Computed values

crystal & symmetry & theory & result \\
\hline
BiCrSnO₆ & P4₂nm, #102 & r²SCAN+U & electrons per atom (filled shells, Bi 6s) 1.0; band centre from the valence band top (filled shells, Bi 6s) -9.71 eV; electrons per atom (filled shells, Bi 6p) 1.1; band centre from the valence band top (filled shells, Bi 6p) -4.89 eV; electrons per atom (filled shells, Cr 3d) 4.0; band centre from the valence band top (filled shells, Cr 3d) -2.10 eV \\
Zr₂PbC MAX phase & - & r²SCAN & electrons per atom (filled shells, Zr 4d) 2.9; band centre from the Fermi level (filled shells, Zr 4d) -2.82 eV; electrons per atom (filled shells, Pb 6s) 1.6; band centre from the Fermi level (filled shells, Pb 6s) -9.11 eV; electrons per atom (filled shells, Pb 6p) 2.7; band centre from the Fermi level (filled shells, Pb 6p) -2.88 eV \\
LaIn2Ge2 & P-3m1 & r²SCAN & electrons per atom (filled shells, La 5d) 2.0; band centre from the Fermi level (filled shells, La 5d) -2.84 eV; electrons per atom (filled shells, La 4f) 0.2; band centre from the Fermi level (filled shells, La 4f) -1.69 eV; electrons per atom (filled shells, In 5s) 1.1; band centre from the Fermi level (filled shells, In 5s) -5.98 eV \\
NbMn₃Pd₁₂ & P4/mmm, #123 & r²SCAN & electrons per atom (filled shells, Nb 4d) 3.9; band centre from the Fermi level (filled shells, Nb 4d) -3.29 eV; electrons per atom (filled shells, Mn 3d) 5.4; band centre from the Fermi level (filled shells, Mn 3d) -2.91 eV; electrons per atom (filled shells, Pd 4d) 9.3; band centre from the Fermi level (filled shells, Pd 4d) -2.85 eV \\
Ca₂PtCuN & P4/mmm, #123 & r²SCAN & electrons per atom (filled shells, Pt 5d) 9.6; band centre from the Fermi level (filled shells, Pt 5d) -2.41 eV; electrons per atom (filled shells, Cu 3d) 9.5; band centre from the Fermi level (filled shells, Cu 3d) -3.23 eV; electrons per atom (filled shells, N 2p) 4.8; band centre from the Fermi level (filled shells, N 2p) -3.16 eV \\
Sr₂RhPt₃Ga₄ & P4̄m2, #115 & r²SCAN & electrons per atom (filled shells, Ga 4p) 2.2; band centre from the Fermi level (filled shells, Ga 4p) -3.29 eV \\
Ag₂Te & P2₁2₁2₁, #19 & r²SCAN & electrons per atom (filled shells, Ag 4d) 9.9; band centre from the Fermi level (filled shells, Ag 4d) -4.64 eV; electrons per atom (filled shells, Te 5s) 1.9; band centre from the Fermi level (filled shells, Te 5s) -11.69 eV; electrons per atom (filled shells, Te 5p) 4.7; band centre from the Fermi level (filled shells, Te 5p) -3.13 eV \\
PdAlIrO₆ & P3̄1c, #163 & r²SCAN & electrons per atom (filled shells, O 2p) 4.9; band centre from the Fermi level (filled shells, O 2p) -4.14 eV \\
Zn₂InSn₂ & P4/mbm, #127 & r²SCAN & electrons per atom (filled shells, Zn 3d) 10; band centre from the Fermi level (filled shells, Zn 3d) -7.75 eV; electrons per atom (filled shells, In 5s) 1.5; band centre from the Fermi level (filled shells, In 5s) -4.99 eV; electrons per atom (filled shells, In 5p) 2.1; band centre from the Fermi level (filled shells, In 5p) -4.02 eV \\
Zr₃PdAu₂Al₃ & P6̄2m, #189 & r²SCAN & electrons per atom (filled shells, Zr 4d) 3.0; band centre from the Fermi level (filled shells, Zr 4d) -2.21 eV; electrons per atom (filled shells, Pd 4d) 9.2; band centre from the Fermi level (filled shells, Pd 4d) -4.30 eV; electrons per atom (filled shells, Au 5d) 9.4; band centre from the Fermi level (filled shells, Au 5d) -5.70 eV \\
Eu₂GeSe₄ & P2₁, #4 & r²SCAN+rVV10 & electrons per atom (filled shells, Eu 5d) 1.3; electrons per atom (filled shells, Eu 4f) 6.9; band centre from the valence band top (filled shells, Eu 4f) -0.20 eV; electrons per atom (filled shells, Ge 4s) 1.3; band centre from the valence band top (filled shells, Ge 4s) -10.86 eV; electrons per atom (filled shells, Ge 4p) 2.2 \\
ZrRu₃Ga₂ & P4/mmm, #123 & r²SCAN & electrons per atom (filled shells, Ga 4p) 2.1; band centre from the Fermi level (filled shells, Ga 4p) -3.68 eV \\